Compound	Space group	Case	observed	Method	Remark	Result
Cs2AuBiBr6	P4/mmm	at 1 GPa	-	DFT-PBEsol	doubtful	electronic density of states near the Fermi level (within about 0.2 eV) 0.149 states/eV per atom
Fe-W-Sn compound FeWSn2	#4	+1.6% (010) biaxial strain	-	DFT-PBEsol	-	electronic density of states near the Fermi level (within about 0.2 eV) 0.791 states/eV per atom; spin polarization near EF -51.37 %; largest local magnetic moment (spin contribution) 2.142 μ_B; strain-induced change in total energy 6.478 meV per atom; avg. in-plane stress (+ = tension) 3.373 GPa
molybdenum mononitride	#194	-0.8% (10-10) biaxial strain	-	DFT-PBE	-	electronic density of states near the Fermi level (within about 0.2 eV) 0.391 states/eV per atom; strain-induced change in total energy 3.022 meV per atom; avg. in-plane stress (+ = tension) -6.125 GPa
HfTiNbVN4	#10	-	-	DFT-r2SCAN	doubtful	electronic density of states near the Fermi level (within about 0.2 eV) 0.314 states/eV per atom; spin polarization near EF -11.85 %; largest local magnetic moment (spin contribution) 1.886 μ_B
gold bismuth hydride (AuBiH4)	#65	at p = 3 GPa	-	DFT (LDA)	-	electronic density of states near the Fermi level (within about 0.2 eV) 0.247 states/eV per atom
Hg-Au-Bi compound Hg2AuBi	#216	-	-	DFT-r2SCAN	doubtful: the k-mesh, or the interpolation on it, may be too coarse	electronic density of states near the Fermi level (within about 0.2 eV) 0.520 states/eV per atom; Fermi velocity averaged over the Fermi surface 8.149 10⁵ m/s
tetragonal CrB	I41/amd	+4.5% shear strain between [110] and [001]	-	SCAN	-	electronic density of states near the Fermi level (within about 0.2 eV) 0.502 states/eV per atom
tetragonal La2CoO4	#139	-2% (110) biaxial strain	unstrained La2CoO4 (phase not stated): ordered moment = 2.9 μB (single crystal, for Co, same in both magnetic phases, not corrected for zero-point reduction, neutron diffraction)	DFT-PBE	-	electronic density of states near the Fermi level (within about 0.2 eV) 0.364 states/eV per atom; spin polarization near EF -65.59 %; largest local magnetic moment (spin contribution) 1.427 μ_B; strain-induced change in total energy 7.633 meV per atom; avg. in-plane stress (+ = tension) -4.555 GPa